DFT results

compound  system  method  remark  apparent activation barrier, referenced to the gas-phase reactant [eV]
N2H4* → NH2NH* + H* on Ru(0001) with 3.1 nm⁻² of preadsorbed N,N'-dimethylacetamidinate  1.59 nm² cell, Me-amd: N,N'-dimethylacetamidinate  rev-vdW-DF2  this method missed its lab check on clean surfaces' barriers; any barrier to entering the layer is left out  0.08